Calculated properties

a-TiO₂ slab with 4.1 surface OH per nm², reaction O-H* + Ru(dmpd)2 → O-Ru(dmpd)* + Hdmpd (Ru(dmpd)2 = bis(2,4-dimethylpentadienyl)ruthenium), lateral cell area: 1.46 nm²
functional: r²SCAN+rVV10
remark: not checked against measurements; one patch of a glass that a learned potential made
energy of the separated products relative to the separated reactants, with surface annealing: 0.27 eV

clean tungsten (110) surface, reaction Ru(EtCp)2 → Ru(EtCp)* + EtCp* (Ru(EtCp)2 = bis(ethylcyclopentadienyl)ruthenium) at a full inhibitor layer of butanethiol (bound by BuSH → C4H9S* + ½ H2; 6.1 per nm²), in-plane cell area 1.48 nm², pressure of the gas 10 Pa
functional: transition-state theory on r²SCAN+rVV10
remark: not checked against measurements; from a constrained structure, not a true saddle; the inhibitors move aside, over an unknown barrier; with estimated vibrations
base-10 logarithm of the Arrhenius A factor for reaction from the adsorbed precursor state in s⁻¹ at 250 °C: 12.6
log10 of the first-order rate constant for reaction of the adsorbed species, in s⁻¹, at 250 °C: -85.0

amorphous HfO₂ at an OH density of 6.7 per nm² on which Ru(dmpd)2 has reacted with a surface O-H* to give O-Ru(dmpd)* and Hdmpd, reaction Ru(dmpd)* + H2 → RuH* + Hdmpd, lateral cell area: 1.19 nm²
functional: HSE06-D3(BJ)//r²SCAN+rVV10
remark: not checked against measurements; one patch of a glass that a learned potential made; the precursor's own reaction is doubtful; the reference surface relaxed to a lower form
E_TS relative to the separated reactants: 0.02 eV
ΔE_r for forming the adsorbed products from the non-interacting reactants: -0.19 eV

hydroxylated wurtzite ZnO(0001), with 5.6 bridging OH per nm², MoO2Cl2 adsorbed on a full inhibitor layer of (dimethylamino)trimethylsilane (bound by SiMe3(NMe2) + H* → SiC3H9* + C2H7N; 2.8 per nm²), less one molecule per cell,, 1.44 nm² cell
functional: r²SCAN+rVV10
remark: not checked against measurements; includes a rearrangement of the surface; the polar slab has an unscreened field
molecular E_ads, negative for exothermic adsorption: -2.38 eV

H/Ru(0001) (θ = 1 ML, fcc hollows), reaction Ru(dmbd)(CO)3 → Ru(CO)3* + dmbd* (Ru(dmbd)(CO)3 = tricarbonyl(2,3-dimethylbutadiene)ruthenium), lateral cell area: 1.01 nm²
functional: RPBE//r²SCAN+rVV10
remark: not checked against measurements
ΔE_r for forming the adsorbed products from the non-interacting reactants: 1.08 eV

TiN(111), with a full layer of O in the places of the next N, and H on one O in three, carrying the product of O-H* + Ru(EtCp)2 → O-Ru(EtCp)* + EtCpH, H2 adsorbed, lateral cell area: 0.93 nm²
functional: r²SCAN+rVV10
remark: the precursor's own reaction is doubtful; the reference surface relaxed to a lower form
change in surface dipole moment per simulation cell upon adsorption (positive when its positive end faces outward): -0.02 e Å
work function change upon adsorption: 0.04 eV
ΔZPE for adsorption: 0.06 eV
entropy change upon adsorption within the harmonic approximation, T = 250 °C, p = 1 bar: -69 J/(mol K)

clean CoSi₂(111) whose top three atomic planes are Si, Co and Si, in that order, reaction Mo(CO)6 → Mo(CO)5* + CO*, lateral cell area: 1.10 nm²
functional: optB88-vdW//r²SCAN+rVV10
remark: r2SCAN+rVV10 missed its lab check on barriers; a higher saddle may lie on the way; a lower, reacted state exists; includes a rearrangement of the surface; other bonds change too; the adsorbed molecule has a nearly broken bond
E_TS − E_IS, with the adsorbed state as initial state (IS): 0.19 eV

amorphous Si3N4 with 4.3 NH2 and 4.3 NH per nm², carrying the product of CoCp(CO)2 → Co(C5H5)(CO)* + CO, reaction Co(C5H5)(CO)* + H2 → Co(C5H5)(CO)(H2) (which leaves the surface, with the co-reactant's H-H bond parted), in-plane cell area 1.16 nm², pressure of the gas 10 Pa
functional: transition-state theory on optB88-vdW//r²SCAN+rVV10
remark: not checked against measurements; a structure isn't fully relaxed; its edge-sharing tetrahedra may be unusually reactive; one patch of a glass that a learned potential made; the precursor's own reaction is doubtful; the slab has a lower form
Arrhenius-form activation energy for release of the gaseous product from the surface at 250 °C: 0.52 eV
log10 of the first-order rate constant for desorption of the gaseous product in s⁻¹ at 250 °C: 11.9

a-InGaZnO₄ slab with 6.9 surface OH per nm², MoOCl4 adsorbed, lateral cell area: 1.16 nm²
functional: transition-state theory on HSE06-D3(BJ)//r²SCAN+rVV10
remark: not checked against measurements; includes a rearrangement of the surface; one patch of a glass that a learned potential made; the adsorbed molecule has a nearly broken bond; the slab has a lower form
Arrhenius desorption activation energy of the intact molecule at 250 °C: 2.66 eV
log10(k_des/s⁻¹) for molecular desorption at 150 °C: -14.0
log10(k_des/s⁻¹) for molecular desorption at 250 °C: -8.0
log10(k_des/s⁻¹) for molecular desorption at 350 °C: -3.8
log10(k_des/s⁻¹) for molecular desorption at 450 °C: -0.9

Ru(0001) (clean) vs. a-SiO₂ (4.1 OH nm⁻²), initial uptake of bis(cyclopentadienyl)nickel with no inhibitor, 10 Pa precursor partial pressure
functional: transition-state theory on r²SCAN+rVV10 (no better than guessing on published processes)
remark: this method missed its lab check on sticking probabilities; first steps on ideal surfaces, not a film's selectivity; one patch of a glass that a learned potential made; the slab has a lower form; this approach missed its lab check on selectivity; uptake on Ru(0001) may be too high
log10 uptake rate on Ru(0001) minus log10 uptake rate on SiO₂ at 150 °C: 6.2
log10 uptake rate on Ru(0001) minus log10 uptake rate on SiO₂ at 250 °C: 5.8
log10 uptake rate on Ru(0001) minus log10 uptake rate on SiO₂ at 350 °C: 5.4

bare RuO2(110) versus amorphous HfO2 with 6.7 OH per nm², initial uptake of tetrakis(dimethylamido)hafnium with no inhibitor, precursor at 10 Pa
functional: transition-state theory on r²SCAN+rVV10 (no better than guessing on published processes)
remark: this method missed its lab check on sticking probabilities; first steps on ideal surfaces, not a film's selectivity; one patch of a glass that a learned potential made; this approach missed its lab check on selectivity; uptake on RuO2(110) may be too high
log₁₀ of the uptake selectivity ratio, RuO₂(110) over HfO₂, at 150 °C: 0.0
log₁₀ of the uptake selectivity ratio, RuO₂(110) over HfO₂, at 250 °C: 0.0
log₁₀ of the uptake selectivity ratio, RuO₂(110) over HfO₂, at 350 °C: 0.0

a-Al₂O₃ slab with 7.2 surface OH per nm², reaction C7H5O2* + H* → PhCOOH at a full inhibitor layer of benzoic acid (bound by PhCOOH + OH* → C7H5O2* + H2O; 4.5 per nm²), lateral cell area: 1.11 nm²
functional: r²SCAN+rVV10
remark: this method missed its lab check on layers' densities and losses; one patch of a glass that a learned potential made; the slab has a lower form
energy change of reaction, with the products still adsorbed: 1.03 eV
reaction energy including product desorption: 1.59 eV
ΔE_des (gaseous product): 0.56 eV